Within PBE0-D3(BJ)//ωB97X-D3(BJ), the gas-phase ion-pair formation e⁻ + SiMe3(iPr) → SiMe2(iPr)⁺ + CH3⁻ + e⁻ (remark: not checked against measurements) is found to have a 0 K thermochemical threshold energy of 9.98 eV.
the gas-phase dissociative electron attachment e⁻ + Al(acac)2 → Al(acac)⁻ + acac (acac: acetylacetonato) was studied in B2GP-PLYP-D3(BJ)//ωB97X-D3(BJ) (remark: not checked against measurements), where its 0 K thermochemical threshold energy equals 4.22 eV.
Within r2SCAN-D4//ωB97X-D3(BJ), the gas-phase ion-pair formation e⁻ + Al(tBu)Cl2 → AlCl2⁻ + tBu⁺ + e⁻ (remark: not checked against measurements) is found to have a 0 K thermochemical threshold energy of 7.34 eV.
the reaction Co(O)H(g) + e⁻ → CoO(g) + H⁻(g) was studied in B2GP-PLYP-D3(BJ)//ωB97X-D3(BJ) (remark: not checked against measurements; the double hybrid and the other functionals disagree; spin-contaminated), where its 0 K thermochemical threshold energy equals 2.61 eV.
the gas-phase dissociative electron attachment e⁻ + Ti(NH2)(NMe2) → Ti(NMe2)⁻ + NH2 was studied in r2SCAN-D4//ωB97X-D3(BJ) (remark: not checked against measurements; a structure keeps a stray imaginary mode), where its 0 K thermochemical threshold energy equals 3.53 eV.
the gas-phase dissociative electron attachment e⁻ + MoO(OH)2 → Mo(OH)2⁻ + O was studied in r2SCAN-D4//ωB97X-D3(BJ) (remark: not checked against measurements; a ground state's spin is unsure), where its 0 K thermochemical threshold energy equals 6.31 eV.
Within PBE0-D3(BJ)//ωB97X-D3(BJ), the gas-phase dissociative electron attachment e⁻ + WF6(PMe3) → WF5(PMe3) + F⁻ (remark: not checked against measurements) is found to have a 0 K thermochemical threshold energy of 0.69 eV.
Within PBE0-D3(BJ)//ωB97X-D3(BJ), the gas-phase dissociative ionization e⁻ + Pd(allyl)H → Pd(allyl)⁺ + H + 2 e⁻ (remark: not checked against measurements) is found to have a 0 K thermochemical threshold energy of 9.01 eV.
Within B2GP-PLYP-D3(BJ)//ωB97X-D3(BJ), the gas-phase ion-pair formation e⁻ + Ir(Me-amd)2 → Ir(Me-amd)⁺ + Me-amd⁻ + e⁻ (Me-amd: N,N'-dimethylacetamidinato) (remark: not checked against measurements) is found to have a 0 K thermochemical threshold energy of 9.44 eV.
Within CCSD(T)//ωB97X-D3(BJ), the gas-phase dissociative ionization e⁻ + RuOBr3 → RuOBr2⁺ + Br + 2 e⁻ (remark: not checked against measurements; some of this molecule's thresholds have a large triples correction) is found to have a 0 K thermochemical threshold energy of 11.20 eV.
the gas-phase dissociative ionization e⁻ + ZrF4(OMe2) → ZrF3(OMe2) + F⁺ + 2 e⁻ was studied in PBE0-D3(BJ)//ωB97X-D3(BJ) (remark: not checked against measurements), where its 0 K thermochemical threshold energy equals 24.04 eV.
Within CCSD(T)//ωB97X-D3(BJ), dissociative electron capture by gaseous CHF2I to give CHF2⁻ and atomic iodine (remark: not checked against measurements) is found to have a 0 K thermochemical threshold energy of 1.49 eV.
Within B2GP-PLYP-D3(BJ)//ωB97X-D3(BJ), the gas-phase dissociative ionization e⁻ + TiCl3(OtBu) → TiCl2(OtBu)⁺ + Cl + 2 e⁻ (remark: not checked against measurements) is found to have a 0 K thermochemical threshold energy of 11.84 eV.
the polar dissociation of an isolated WO2H2 molecule to W(O)H2⁺ and O⁻ by electron impact was studied in B2GP-PLYP-D3(BJ)//ωB97X-D3(BJ) (remark: not checked against measurements), where its 0 K thermochemical threshold energy equals 14.56 eV.
dissociative ionization of gaseous SiClBr2I into SiBr2I + Cl⁺ + 2 e⁻ by electron impact was studied in B2GP-PLYP-D3(BJ)//ωB97X-D3(BJ) (remark: not checked against measurements), where its 0 K thermochemical threshold energy equals 17.23 eV.
Within r2SCAN-D4//ωB97X-D3(BJ), the gas-phase ion-pair formation e⁻ + SiMe(OMe)3 → Si(OMe)3⁺ + CH3⁻ + e⁻ (remark: not checked against measurements) is found to have a 0 K thermochemical threshold energy of 10.15 eV.
Within B2GP-PLYP-D3(BJ)//ωB97X-D3(BJ), the gas-phase ion-pair formation e⁻ + AuMe(CO) → Au(CO)⁺ + CH3⁻ + e⁻ (remark: not checked against measurements) is found to have a 0 K thermochemical threshold energy of 11.10 eV.
Within PBE0-D3(BJ)//ωB97X-D3(BJ), the gas-phase dissociative ionization e⁻ + AlMe3(OMe2) → AlMe2(OMe2) + CH3⁺ + 2 e⁻ (remark: not checked against measurements) is found to have a 0 K thermochemical threshold energy of 13.52 eV.
dissociative ionization of gaseous SiOFBr into SiOF + Br⁺ + 2 e⁻ by electron impact was studied in B2GP-PLYP-D3(BJ)//ωB97X-D3(BJ) (remark: not checked against measurements), where its 0 K thermochemical threshold energy equals 15.30 eV.
Within PBE0-D3(BJ)//ωB97X-D3(BJ), the gas-phase dissociative ionization e⁻ + SiMe3(OPh) → SiMe2(OPh)⁺ + CH3 + 2 e⁻ (remark: not checked against measurements) is found to have a 0 K thermochemical threshold energy of 9.94 eV.
dissociative ionization of gaseous GaBr2I into GaBr2 + I⁺ + 2 e⁻ by electron impact was studied in CCSD(T)//ωB97X-D3(BJ) (remark: not checked against measurements), where its 0 K thermochemical threshold energy equals 13.10 eV.
Within PBE0-D3(BJ)//ωB97X-D3(BJ), the gas-phase dissociative electron attachment e⁻ + EtCOMe → CH3CHC(O)CH3⁻ + H (parent molecule: 2-butanone) (remark: not checked against measurements) is found to have a 0 K thermochemical threshold energy of 2.27 eV.
Within ωB97M-V//ωB97X-D3(BJ), the gas-phase dissociative ionization e⁻ + (CH2SiH2)2 → C2H7Si2⁺ (SMILES [CH]1[SiH2]C[SiH2]1) (rearranged) + H + 2 e⁻ (parent molecule: 1,3-disilacyclobutane) (remark: not checked against measurements) is found to have a 0 K thermochemical threshold energy of 10.63 eV.
Within r2SCAN-D4//ωB97X-D3(BJ), the gas-phase ion-pair formation e⁻ + AlMe(O2CH) → Al(O2CH)⁺ + CH3⁻ + e⁻ (remark: not checked against measurements) is found to have a 0 K thermochemical threshold energy of 10.17 eV.